rev-vdW-DF2 with HSE06 band edges run on zincblende BN, O interstitial, Δμi = 0 for all elements, relative to the elemental phases (remark: a lower state may be missing; not checked against measurements) finished: formation energy with Fermi level in mid gap = 6.35 eV, most stable charge with Fermi level in mid gap = 0.00 e
HSE06 run on diamond cubic Si [Fd-3m], Se on Si's site, with the pure elements as reservoirs (remark: not checked against measurements) finished: formation energy with Fermi level in mid gap = 1.30 eV, most stable charge with Fermi level in mid gap = 1 e, formation energy with Fermi level at valence band top (charge +2) = 0.24 eV, formation energy with Fermi level at valence band top (charge +1) = 0.73 eV, formation energy with Fermi level at valence band top (charge 0) = 1.58 eV
HSE06 run on 4H-SiC [P63mc], Re on C's site, on the 2a site with 4 Si neighbours at a mean 1.89 Å, with the pure elements as reservoirs (remark: a hybrid suits this metal reservoir poorly; not checked against measurements) finished: formation energy with Fermi level in mid gap = 7.75 eV, most stable charge with Fermi level in mid gap = 1 e, formation energy with Fermi level at valence band top (charge +3) = 4.82 eV, formation energy with Fermi level at valence band top (charge +2) = 5.42 eV, formation energy with Fermi level at valence band top (charge +1) = 6.18 eV, formation energy with Fermi level at valence band top (charge 0) = 7.95 eV
HSE06 run on zincite (ZnO), Zn-site Cr, Δμi = 0 for all elements, relative to the elemental phases (remark: a hybrid suits this metal reservoir poorly; not checked against measurements) finished: formation energy with Fermi level in mid gap = -1.32 eV, most stable charge with Fermi level in mid gap = 2 e, formation energy with Fermi level at valence band top (charge +2) = -3.87 eV, formation energy with Fermi level at valence band top (charge +1) = -2.37 eV
rev-vdW-DF2 with HSE06 band edges run on rhombohedral TiBaO3 [R3m], Ti-site Hf, Δμi = 0 for all elements, relative to the elemental phases (remark: not checked against measurements) finished: formation energy with Fermi level in mid gap = -0.90 eV, most stable charge with Fermi level in mid gap = 0.00 e
HSE06 run on zincblende InSb [F-43m], P interstitial, Δμi = 0 for all elements, relative to the elemental phases (remark: an unsure finite-size correction; a lower state may be missing; not checked against measurements) finished: formation energy with Fermi level in mid gap = 2.21 eV, most stable charge with Fermi level in mid gap = 1 e, formation energy with Fermi level at valence band top (charge +1) = 2.03 eV
r2SCAN+rVV10 with HSE06 band edges run on cristobalite-like GeSe2 [I-42d], P on Se's site, with the pure elements as reservoirs (remark: not checked against measurements) finished: formation energy with Fermi level in mid gap = 1.44 eV, most stable charge with Fermi level in mid gap = -1 e
rev-vdW-DF2 with HSE06 band edges run on molybdenite (MoS2) [P63/mmc], S-site P, Δμi = 0 for all elements, relative to the elemental phases (remark: not checked against measurements) finished: formation energy with Fermi level in mid gap = 1.15 eV, most stable charge with Fermi level in mid gap = -1 e